r²SCAN gives CaBa$_{3}$Sb$_{2}$O$_{9}$ (space group #164) an ε$_{s}$ of 22.8.